First-principles data

Within r2SCAN+rVV10, Ba2ZnHfS5 (Cmc21) (at 300 K) is found to have a phonon thermal conductivity along the a axis of 3.2 W/(m K), a lattice thermal conductivity along the b axis of 0.94 W/(m K) and a LTC along the c-axis of 1.3 W/(m K).